GaHfSbO6 [P42nm] by r²SCAN+rVV10 -> net magnetic moment μ 0.00 μB per atom
SrCrCoPdP3 [P21/m] by DFT-r2SCAN -> net magnetic moment μ 0.00 μB per atom
PbIn4Te3 (lead indium telluride) [I4/mcm] by r²SCAN+rVV10 -> net magnetic moment μ 0.00 μB per atom
NiAuSn2Bi4 [P21/m] by r²SCAN+rVV10 -> net magnetic moment μ 0.00 μB per atom
intermetallic Ti3Mn2 [I4/mmm] by r²SCAN+rVV10 -> net magnetic moment μ 0.07 μB per atom
KNa2LiGe2Si2 [Pnma] by DFT-r2SCAN -> net magnetic moment μ 0.00 μB per atom
FeTaO4 (iron tantalum oxide) [Pca21] by DFT-r2SCAN -> net magnetic moment μ 0.00 μB per atom
Ba2Sr2BeO5 (barium strontium beryllium oxide) [I-42m] by DFT-r2SCAN -> net magnetic moment μ 0.00 μB per atom
intermetallic ScAg3GaBi3 [P3m1] by r²SCAN+rVV10 -> net magnetic moment μ 0.00 μB per atom
RbN (rubidium nitride) [P4/nmm] by DFT-r2SCAN (remark: the magnetic order is undecided) -> net magnetic moment μ 0.03 μB per atom
NaBiO2 (sodium bismuth oxide) [Fdd2] by optB86b-vdW -> net magnetic moment μ 0.00 μB per atom
NiNb3N4 [Immm] by DFT-r2SCAN -> net magnetic moment μ 0.00 μB per atom
Si2O3I2 [C2] by r²SCAN+rVV10 -> net magnetic moment μ 0.00 μB per atom
BeMnAl2O6 [Pnma] by DFT-HSE06 -> net magnetic moment μ 0.00 μB per atom
MgMo2O4 (magnesium molybdenum oxide) [I-4m2] by DFT-r2SCAN -> net magnetic moment μ 0.00 μB per atom
Fe2Al2Si3 (iron aluminum silicide) [C2/m] by DFT-r2SCAN (remark: the magnetic order is undecided) -> net magnetic moment μ 0.00 μB per atom
RuSi2O7 [I4/m] by r²SCAN+rVV10 -> net magnetic moment μ 0.00 μB per atom
Mg2Si2(BF4)3F9 [P3] by DFT-r2SCAN -> net magnetic moment μ 0.00 μB per atom
MnAl3N4 [Pm] by DFT-r2SCAN -> net magnetic moment μ 0.50 μB per atom
Au2HfS3 (gold hafnium sulfide) [Pm] by r²SCAN+rVV10 -> net magnetic moment μ 0.00 μB per atom
Y4Sc5Zr2Rh9B16 [P-6m2] by DFT-r2SCAN -> net magnetic moment μ 0.00 μB per atom
Hf2TaC (hafnium tantalum carbide) [C2221] by DFT-r2SCAN -> net magnetic moment μ 0.00 μB per atom
Bi2WO7 (bismuth tungsten oxide) [C2] by r²SCAN+rVV10 -> net magnetic moment μ 0.00 μB per atom
ZnScNb2N5 [Pnma] by DFT-r2SCAN -> net magnetic moment μ 0.00 μB per atom